1. clean Rh(111), N atom (in C6H14NSi; bonded to 2 C and Si) of reacted SiH3(NiPr2) (split into C6H14NSi (on Rh) and 3 × H (on Rh)), at a coverage of 1.01/nm²: r2SCAN ΔSCF on r2SCAN+rVV10 geometries (remark: not checked against measurements; other products may be lower) N 1s XPS chemical shift vs. N bonded to 2 C and Si in the free SiH₃(NiPr₂) molecule, corrected by adding the work function of the surface without the adsorbate -0.66 eV, initial-state part of the N 1s shift (relative to N bonded to 2 C and Si in gaseous SiH3(NiPr2), after adding the adsorbate-free surface's work function) 1.57 eV, final-state (screening) part of the N 1s shift (relative to N bonded to 2 C and Si in gaseous SiH3(NiPr2), after adding the adsorbate-free surface's work function) -2.23 eV
2. Σ3 (111) symmetric tilt boundary with [11̄0] tilt axis in face-centered cubic copper: RPBE (remark: not checked against measurements) work of separation (W_sep) 2.25 J/m2
3. hydroxylated α-Al2O3(0001), with 15.3 bridging OH per nm², reaction O-H* + (O)2MoCl3* → (O)3MoCl2* + HCl (later ligand exchange; following O-H* + MoCl5 → O-MoCl4* + HCl and then O-H* + O-MoCl4* → (O)2MoCl3* + HCl; the grafted Mo is bonded to two O and one OH of the surface), 1.37 nm² cell: transition-state theory on rev-vdW-DF2//r2SCAN+rVV10 (remark: r2SCAN+rVV10 missed its lab check on barriers; a higher saddle may lie on the way; the products lie above the transition state) lg(k/s⁻¹), intermediate → TS, at 100 °C 5.2, lg(k/s⁻¹), intermediate → TS, at 200 °C 6.9, lg(k/s⁻¹), intermediate → TS, at 300 °C 8.1, lg(k/s⁻¹), intermediate → TS, at 400 °C 8.9
4. reaction SiH₄* + Br* → SiH₃* + HBr* on Si-terminated C54-TiSi₂(111): harmonic transition-state theory on rev-vdW-DF2 (remark: this method missed its lab check on barriers) log10 kb (s⁻¹ per site, unit coverages) at 300 °C 10.6
5. gaseous Si(CH2SiMe3)F3⁺, doublet, cation of: trifluoro(trimethylsilylmethyl)silane: ωB97X-D3(BJ) Hirshfeld spin population ρ_spin of each F 0.00
6. amorphous In-Ga-Zn oxide (In:Ga:Zn = 4:2:3), Zn atom (neighbours O at 1.90, 1.97, 2.04 and 2.15 Å; H at 1.72 Å; nearest metal Zn at 2.76 Å; 1.72 Å from the defect) at interstitial H (charge 0; as H on metal; nearest metals Zn at 1.7 Å, In at 2.4 Å, Zn at 3.0 Å, In at 3.2 Å and Zn at 3.2 Å): HSE06 on r2SCAN geometries (remark: a learned potential made the glass; the structure isn't a minimum in HSE06; this form is never the stable one in HSE06) s-orbital spin population in the atom's PAW sphere -0.017 electrons, p component of the local spin magnetization in the PAW sphere 0.002 electrons, d-orbital spin population in the atom's PAW sphere 0.088 electrons
7. the aqueous equilibrium [Ge(C2H4NO2)(OH)3(H2O)] + C2H5NO2 ⇌ [Ge(C2H4NO2)2(OH)2] + 2 H2O, ligand, in any protonation state: glycinate: LC-ωPBE-D3(BJ)/SMD//B3LYP-D4 with no outer waters (remark: not checked against measurements, and ωB97M-V/SMD's mean absolute error on binding constants is 8.1 log units) log Keq at 25 °C 9.1
8. near-interface oxygen vacancy at Al₂O₃/4H-SiC(0001), 0.5 Å into the amorphous Al2O3 from interface 2, the C face, (000-1), of 4H-SiC against Al2O3, at a site bonded to 1 Al + 1 C: TASK (remark: one site in one model; not converged with the cell's size; the same calculation in HSE06 missed its lab check) thermodynamic charge-state transition energy (0/-2) measured from the valence band top of 4H-SiC 0.80 eV
9. encounter complex in the gas-phase silyl-transfer reaction between RuF₅ and SiH₄ yielding Ru(SiH₃)F₄ and HF, quartet state: PW6B95-D3(BJ)//ωB97X-D3(BJ) (remark: not checked against measurements) H − H(separated reactants) at 298 K -69.4 kJ mol⁻¹
10. hexagonal Ti (P6₃/mmc, No. 194), silver interstitial (Agᵢ): RPBE on r2SCAN geometries (remark: not checked against measurements; it pushes an atom of Ti off its site) solution energy of Ag relative to bulk Ag 2.87 eV
11. alpha-quartz SiO₂ (P3₂21, No. 154), platinum interstitial (Ptᵢ), charge +1, spin 1/2, about C2 symmetry, nucleus: O with 2 Si at 1.63 to 1.64 Å, 2.52 Å from the atom with the most spin, mean of 2 alike: r2SCAN on HSE06 geometries (remark: in a test radical the isotropic part was over 25% off the all-electron value) ¹⁷O hyperfine coupling (Axx + Ayy + Azz)/3 -37.1 MHz, axial component of the ¹⁷O hyperfine tensor, (A∥ − A_iso)/2 -9.85 MHz
12. amorphous InGaZnO4 of low density (5.53 g/cm³), O atom (bonded to 2 In and 1 Ga; 3.73 Å from the defect) at interstitial H (charge +1; as a hydroxyl; nearest metals In at 2.6 Å, In at 2.7 Å, Zn at 2.8 Å, Zn at 3.0 Å and In at 3.1 Å): LAK on r2SCAN geometries (remark: such values missed their lab check; a learned potential made the glass) NQCC C_Q for ¹⁷O 4.99 MHz
13. zinc-blende GaP, missing phosphorus atom (V_P), charge-state-specific ground-state geometry: DD-r2SCAN (remark: not checked against measurements) relaxation volume of the defect with charge +1, electron chemical potential at the VBM -6.3 Å3, relaxation volume of the defect with charge +1, electron chemical potential at the CBM -9.1 Å3, minimum dE_f/dε over defect orientations for biaxial tensile strain in the (001) plane, q = +1, EF at the VBM 30 meV/%, (dE_f/dε_∥)_max over orientations, (001) biaxial strain, tension positive, q = +1, EF = E_VBM 62 meV/%, minimum ∂E_form/∂ε over orientations, uniaxial tension along [110] with lateral relaxation, charge state +1, Fermi level at Ev -5 meV/%, maximum strain derivative of the defect formation energy over orientations, uniaxial tension along [110], charge state +1, Fermi level at the VBM 65 meV/%
14. (CH₃)₃CNH₂* dissociation to CH₃C(CH₂)(CH₃)NH₂* and H* on the Ru(0001) surface with 1.9 preadsorbed EtCp ligands per nm², in-plane cell area 1.59 nm²: optB88-vdW//rev-vdW-DF2 (remark: the same calculation in rev-vdW-DF2 missed its lab check on clean surfaces' barriers; the clean surface's cell may differ in width) change in apparent activation energy relative to the clean surface, both measured from the gas phase 0.37 eV
15. cleavage of the GeF(NH₂)₂–NH₂ bond in gas-phase GeF(NH₂)₃: r2SCAN-D4//ωB97X-D3(BJ) (remark: not checked against measurements) ΔE_diss(0 K) 3.50 eV
16. the gas-phase dissociative ionization e⁻ + MoPhF5 → MoPhF4 + F⁺ + 2 e⁻: B2GP-PLYP-D3(BJ)//ωB97X-D3(BJ) (remark: not checked against measurements) 0 K thermochemical limit for the reaction 20.40 eV
17. gaseous GeEtCl2, name: dichloro(ethyl)germanium: binary-encounter-Bethe (BEB) theory on Hartree-Fock orbitals with an ωB97M-V threshold (remark: not checked against measurements) ionization rate constant Kiz for Maxwellian electrons at Te = 2 eV 3.4e-16 m³/s, ionization rate constant Kiz for Maxwellian electrons at Te = 3 eV 2.8e-15 m³/s, ionization rate constant Kiz for Maxwellian electrons at Te = 5 eV 1.9e-14 m³/s, ionization rate constant Kiz for Maxwellian electrons at Te = 10 eV 1e-13 m³/s
18. gaseous SnMe3(OPh), name: trimethyl(phenoxo)tin: ωB97X-D3(BJ) Sn Hirshfeld charge 0.60 e, net charge on each methyl ligand from Hirshfeld population analysis -0.10 e, Hirshfeld charge on the phenoxo ligand -0.32 e
19. hydroxylated monoclinic HfO₂ (1̄11) facet with 2.3 terminal OH and 2.3 μ-OH groups per nm², surface Hf atom (bonded to 6 O, and to I of the adsorbate; 1.5 Å below the adsorbate-free surface's top heavy atom) beside the adsorbed product of the step O-HfI3* + H2O → O-HfI2(OH)* + HI (earlier: HfI4 binds at O-H and loses I as HI), at a coverage of 0.76/nm²: r2SCAN ΔSCF on r2SCAN+rVV10 geometries (remark: its lab check passed, but had no case like this; the product may have lower forms; less sure for a transition metal in a compound) Hf 4f7/2 core-level shift with respect to the substrate line 0.27 eV, initial-state component of the Hf 4f7/2 binding energy shift with respect to the substrate line 0.32 eV, relaxation contribution to the Hf 4f7/2 chemical shift with respect to the substrate peak -0.05 eV
20. Si–N bond rupture upon H₃PO₄ attack on the silicon nitride model compound Si(NH₂)₂F-NHSiH₃ in aqueous media, extra explicit waters: 4, etchant: 1 M, mechanism: associative: ωB97M-V/C-PCM//B3LYP-D4 (remark: this method missed its lab check; in ωB97M-V/SMD it lies below a neighboring minimum, so is no barrier from that side) G(TS4) − G(separated reactants) for H transfer at 25 °C -60.5 kJ mol⁻¹
21. gas-phase reaction AlCl2(NMe2) → AlCl(NMe2) + Cl: CCSD(T)//PBE0-D3(BJ) (remark: not checked against measurements) bond dissociation enthalpy (BDE) at 298 K 492.0 kJ mol⁻¹
22. amorphous In-Ga-Zn oxide (In:Ga:Zn = 3:2:1), In atom (bonded to 4 O; to 5 O without the defect; 2.33 Å from the defect) at an O vacancy (charge 0; the missing O was bonded to 2 In and 1 Zn; nearest metals In at 1.6 Å, In at 2.3 Å, Ga at 2.8 Å, Zn at 2.9 Å and Ga at 3.4 Å): r²SCAN (remark: such values missed their lab check, which had only other elements; a learned potential made the glass) ¹¹⁵In NMR quadrupolar coupling parameter C_Q -215 MHz, asymmetry parameter of the nuclear quadrupole interaction 0.64
23. rhombohedral Ga₃Au₆Sr₂ (R3̄c, No. 167), geometry optimized at the r²SCAN level: HSE G/A (ballistic) across (0001) 0.248 ×10¹⁵ S/m², G/A (ballistic) across (101̄0) 0.281 ×10¹⁵ S/m², G/A (ballistic) across (112̄0) 0.284 ×10¹⁵ S/m², G/A (ballistic) across (101̄1) 0.283 ×10¹⁵ S/m²
24. amorphous phase of In-Ga-Zn-O with 1:1:4 cation stoichiometry, Ga atom (neighbours O at 1.85, 1.86 and 1.88 Å; H at 1.60 Å; nearest metal In at 2.97 Å; 1.6 Å from the defect) at an O vacancy holding one H (charge -1; as H on metal; the missing O was bonded to 1 In, 1 Ga and 1 Zn; nearest metals Ga at 2.0 Å, In at 2.1 Å, Zn at 2.4 Å, In at 3.2 Å and Zn at 3.5 Å): HSE06 ΔSCF on r2SCAN geometries (remark: not checked against measurements; a learned potential made the glass; it may ionize in a larger cell; metals trap two of the electrons, and in HSE06 such forms are almost never as stable as charge +1; without the cell's charged background, about 0.2 eV higher per unit of positive charge) XPS chemical shift ΔEb of the Ga 2p level relative to its mean in the defect-free film -0.32 eV